Simulation summary

crystal  method  remark  result
the reaction RuH(PF2)2(PF3)2* → RuH(PF2)2(PF3)* + PF3* on Ru(0001)  harmonic transition-state theory on RPBE//rev-vdW-DF2  a bond is so stretched that an adsorbate may be little more than its pieces; the barrier may be far too high, as the path may not begin at the reactant's lowest pose; the path may not begin at the reactant's pose  log10 of the forward rate constant in s⁻¹ (200 °C) 5.7; log10 of the forward rate constant in s⁻¹ (300 °C) 6.9; log10 of the forward rate constant in s⁻¹ (400 °C) 7.7
decomposition of chemisorbed or physisorbed CH3CH2CH2CH to surface-bound CH3CH2CH2C and H on Al/Ni-terminated NiAl(110)  harmonic transition-state theory on RPBE//rev-vdW-DF2  -  log10 of the forward rate constant in s⁻¹ (200 °C) 11.2; log10 of the forward rate constant in s⁻¹ (300 °C) 11.6; log10 of the forward rate constant in s⁻¹ (400 °C) 12.0; log10 of the backward rate constant in s⁻¹ (300 °C, per site at unit coverages) 7.6
CH_ads + O_ads → OH_ads + C_ads on the (211) surface of rhodium  harmonic transition-state theory on optB88-vdW//rev-vdW-DF2  the same calculation in rev-vdW-DF2 missed its lab check on barriers  log10 of the forward rate constant in s⁻¹ (200 °C, per site at unit coverages) 2.7; log10 of the forward rate constant in s⁻¹ (300 °C, per site at unit coverages) 4.5; log10 of the forward rate constant in s⁻¹ (400 °C, per site at unit coverages) 5.7; log10 of the backward rate constant in s⁻¹ (300 °C, per site at unit coverages) 2.5
dissociation of adsorbed CH into C* and H* on Ir(211)  harmonic transition-state theory on RPBE//rev-vdW-DF2  -  log10 of the forward rate constant in s⁻¹ (200 °C) 3.9; log10 of the forward rate constant in s⁻¹ (300 °C) 5.5; log10 of the forward rate constant in s⁻¹ (400 °C) 6.7; log10 of the backward rate constant in s⁻¹ (300 °C, per site at unit coverages) 5.7